Computed values

## wurtzite AlN with Zn on 4.17% of the cation sites and Ta on 2.08% of the cation sites, stress-free, one quasi-random Al45Zn2TaN48 cell
LDA results
stiffened longitudinal acoustic velocity along c: 10.20 km/s

## the gas-phase dissociative ionization e⁻ + GaH2Br → GaH2⁺ + Br + 2 e⁻
PBE0-D3(BJ)//ωB97X-D3(BJ) results
remark: not checked against measurements
0 K thermochemical limit for the reaction: 10.99 eV

## non-crystalline SiO₂ carrying 4.1 Si-CH₃ moieties per nm², etch step (*O)3Si(CH3) + HF(g) + NH3(g) → (*O)2SiF(CH3) + *OH + NH3(g) (HF breaking the Si-O back bond, with NH3 as the proton's relay), Si site, reactant r(Si-O) = 1.62, 1.64, 1.67 Å and r(Si-C) = 1.85 Å, rupture of the 1.62 Å bond, A_cell = 1.45 nm²
HSE06-D3(BJ)//r2SCAN+rVV10 results
remark: one patch of a glass that a learned potential made; one site of one small amorphous model
calculated thin-slab energy gap before the reaction step, taking surface states into account: 6.96 eV
E_HOMO (slab, before reaction, vs. vacuum): -7.94 eV
E_LUMO (slab, before reaction, vs. vacuum): -0.98 eV

## reaction Mo((CH3)3CN)2(CH3)Cl* → Mo((CH3)3CN)2Cl* + CH3* on Mo(110)
optB88-vdW//rev-vdW-DF2 results
remark: this method puts whole depositions too far uphill; a ligand is bound by another atom than usual
energy change of the surface reaction, each species adsorbed on its own: -0.33 eV

## gaseous AsF5, name: arsenic pentafluoride
binary-encounter-Bethe (BEB) theory on Hartree-Fock orbitals with an ωB97M-V threshold results
remark: not checked against measurements; its ionization threshold is unsure
total electron ionization (EI) cross-section maximum: 7.05 Å²
E(σ_max) for electron-impact ionization: 126 eV

## N in place of O at the 180° domain wall on (100) in polar orthorhombic (Pca21) ZrO2, with the tetragonal pattern kept and the polar layers in register, charge -1, defect at (0.25, 0.75, 0.25) of the non-polar parent's cell, 3-fold O site, one defect per 51 Å² of wall
r2SCAN on r2SCAN+rVV10 geometries results
remark: not checked against measurements; uncorrected for its images' field, which can attract the wall
magnitude of ΔE between the domains on either side of the wall: 0.002 eV

## gas-phase dissociative electron attachment e⁻ + BH3(NMe3) → BH2(NMe3) + H⁻
ωB97M-V//ωB97X-D3(BJ) results
remark: not checked against measurements
0 K thermochemical limit for the reaction: 3.63 eV

## otherwise bare Si(001)-(2×1), reaction F* + H* → HF(g) (recombinative desorption) at neighbouring atoms of two dimers in one row (Ge-F and Ge-H), surface supercell of 2.36 nm²
transition-state theory on RPBE//r2SCAN+rVV10 results
remark: r2SCAN+rVV10 missed its lab check on barriers; a state with two lone dangling bonds may have a lower, spin-polarized form
log10 of k in 1/s for the activated step at a temperature of 400 °C: 3.9
log10 of k in 1/s for the activated step at a temperature of 600 °C: 6.0
log10 of k in 1/s for the activated step at a temperature of 800 °C: 7.4
log10 of k in 1/s for the activated step at a temperature of 1000 °C: 8.3

## hexagonal boron nitride, C in an interstitial position (Cᵢ), optimal growth conditions for doping, C at 0 eV on a chemical-potential scale where the pure element is 0
r2SCAN+rVV10 with HSE06 band edges results
remark: a lower state may be missing; not checked against measurements
E_f(q = +1, EF = E_VBM): 5.42 eV
E_f(q = 0, EF = E_VBM): 7.24 eV
E_f(q = -1, EF = E_VBM): 9.43 eV
E_f(q = -2, EF = E_VBM): 13.35 eV
midgap formation energy: 6.67 eV

## Pd adatom on free-standing monolayer InSe
rev-vdW-DF2 results
remark: not checked against measurements
zero-charge defect formation energy, bulk fcc palladium reservoir: 1.17 eV

## Ge impurity at the Σ9 (221)[11̄0] symmetric tilt grain boundary in face-centered cubic Cu, solute at the Cu site with the most free volume, 1 atom per 0.77 nm²
r²SCAN results
remark: this method missed its lab check
energy of the segregated solute minus that of the solute on a substitutional site in bulk Cu: -0.11 eV

## In-Ga-Zn oxide (amorphous, 3:1:2 metal atomic ratio), O atom (bonded to 3 In and 1 Ga at 2.02 to 2.22 Å), non-defective cell, melt-quench realization 3
LAK on r2SCAN geometries results
remark: such values missed their lab check; a learned potential made the glass
nuclear quadrupole coupling constant C_Q of ¹⁷O: -1.59 MHz

## Al3Ta (space group I4/mmm), jump of one host Ta atom into a neighboring Ta vacancy, 3.84 Å jump with fractional vector 0, -1, 0, D022 structure
RPBE results
remark: not checked against measurements; another atom leaves its site on the way
migration energy Em: 7.08 eV

## SO₂Cl₂ → SOCl₂ + O (gas phase)
CCSD(T)//ωB97X-D3(BJ) results
remark: not checked against measurements
BDE at 0 K: 3.99 eV

## SiH₂ adsorbate on Ru(101̄1)
r2SCAN+rVV10//rev-vdW-DF2 results
remark: the same calculation in rev-vdW-DF2 missed its lab check; some starts fell apart, so it may be short-lived
ΔEf [SiH₄(g)/H₂(g) reference]: -2.47 eV

## HCl/Ni(111), clean surface, coverage 1.20 per nm², reacted: split into Cl (on Ni) and H (on Ni), 1 Cl-H bond opened
rev-vdW-DF2 results
remark: the same calculation in r2SCAN+rVV10 missed its lab check; other products may be lower
energy of reactive adsorption from the gas phase, negative for exothermic adsorption: -1.89 eV